First-principles data

Compound, Space group, System, Functional, Remark, Result, experimental value
Hf4PtZn, P4/mmm, -, r²SCAN, -, basal-plane resistivity due to electron-phonon scattering at 300 K 37.54 uOhm cm; 300 K lattice-scattering resistivity along c 52.37 uOhm cm; electron-phonon interaction constant lambda 0.493; electron mean free path λ (300 K) 4.052 nm, -
NbTi3C2N2, I4/mmm, -, r²SCAN, -, basal-plane resistivity due to electron-phonon scattering at 300 K 21.27 uOhm cm; 300 K lattice-scattering resistivity along c 33.90 uOhm cm; electron-phonon interaction constant lambda 0.697; electron mean free path λ (300 K) 4.005 nm, -
NbCu2, P6/mmm, -, r²SCAN, doubtful, basal-plane resistivity due to electron-phonon scattering at 300 K 33.49 uOhm cm, -
SrMg6Y, P4/mmm, lattice parameters set to CaMg6Y values, r²SCAN, -, basal-plane resistivity due to electron-phonon scattering at 300 K 20.61 uOhm cm; 300 K lattice-scattering resistivity along c 16.32 uOhm cm; electron-phonon interaction constant lambda 0.357; electron mean free path λ (300 K) 7.235 nm, -
Mo2GeSi3, P4/mmm, -, r²SCAN, -, basal-plane resistivity due to electron-phonon scattering at 300 K 20.55 uOhm cm; 300 K lattice-scattering resistivity along c 14.13 uOhm cm; electron-phonon interaction constant lambda 0.088; electron mean free path λ (300 K) 35.72 nm, -
TiRuPdGa, I-4m2, lattice parameters set to ZrRuPdGa values, r²SCAN, -, basal-plane resistivity due to electron-phonon scattering at 300 K 192.2 uOhm cm; 300 K lattice-scattering resistivity along c 11.89 uOhm cm; electron-phonon interaction constant lambda 0.374; electron mean free path λ (300 K) 5.801 nm, -
MoAs, P-6m2, -2% [0001] uniaxial strain, r²SCAN, -, basal-plane resistivity due to electron-phonon scattering at 300 K 15.65 uOhm cm; 300 K lattice-scattering resistivity along c 11.55 uOhm cm; electron-phonon interaction constant lambda 0.251; electron mean free path λ (300 K) 9.128 nm, -
TiAlSi, P-62m, -, r²SCAN, -, basal-plane resistivity due to electron-phonon scattering at 300 K 86.36 uOhm cm; 300 K lattice-scattering resistivity along c 62.16 uOhm cm; electron-phonon interaction constant lambda 1.014; electron mean free path λ (300 K) 2.951 nm, -
MgCd5, P-62m, -, GGA-PBEsol, -, basal-plane resistivity due to electron-phonon scattering at 300 K 12.31 uOhm cm; 300 K lattice-scattering resistivity along c 8.977 uOhm cm; electron-phonon interaction constant lambda 0.408; electron mean free path λ (300 K) 13.54 nm, -
RuCuAl2, P63mc, -, r²SCAN, -, basal-plane resistivity due to electron-phonon scattering at 300 K 20.78 uOhm cm; 300 K lattice-scattering resistivity along c 33.50 uOhm cm; electron-phonon interaction constant lambda 0.550; electron mean free path λ (300 K) 5.521 nm, -
hcp Ag, -, -, GGA-PBEsol, -, basal-plane resistivity due to electron-phonon scattering at 300 K 2.043 uOhm cm; 300 K lattice-scattering resistivity along c 1.896 uOhm cm; electron-phonon interaction constant lambda 0.148; electron mean free path λ (300 K) 43.93 nm, "Ag (Fm-3m): resistivity 1.6 μΩ cm (bulk), electron–phonon coupling constant 0.11 (tunnelling); Ag (fcc, Fm-3m): resistivity 1.6 μΩ cm (293 K)"
Ca4AuGa, P4/mmm, -, GGA-PBEsol, -, basal-plane resistivity due to electron-phonon scattering at 300 K 21.66 uOhm cm; 300 K lattice-scattering resistivity along c 21.11 uOhm cm; electron-phonon interaction constant lambda 0.315; electron mean free path λ (300 K) 11.49 nm, -
RhNi, P4/mmm, -, GGA-PBEsol, -, basal-plane resistivity due to electron-phonon scattering at 300 K 6.809 uOhm cm; 300 K lattice-scattering resistivity along c 7.186 uOhm cm; electron-phonon interaction constant lambda 0.312; electron mean free path λ (300 K) 6.646 nm, "Ni0.5Rh0.5 (alloy, Fm-3m): resistivity 40.9 μΩ cm"
Pt5InAs, P4/mmm, -, GGA-PBEsol, -, basal-plane resistivity due to electron-phonon scattering at 300 K 17.99 uOhm cm; 300 K lattice-scattering resistivity along c 11.28 uOhm cm; electron-phonon interaction constant lambda 0.103; electron mean free path λ (300 K) 32.72 nm, -
Ti2HfNi, P4/mmm, -, r²SCAN, -, basal-plane resistivity due to electron-phonon scattering at 300 K 55.40 uOhm cm; 300 K lattice-scattering resistivity along c 73.96 uOhm cm; electron-phonon interaction constant lambda 0.689; electron mean free path λ (300 K) 2.275 nm, -
TiRhGa, P63/mmc, -, r²SCAN, -, basal-plane resistivity due to electron-phonon scattering at 300 K 28.95 uOhm cm; 300 K lattice-scattering resistivity along c 20.83 uOhm cm; electron-phonon interaction constant lambda 0.513; electron mean free path λ (300 K) 4.524 nm, -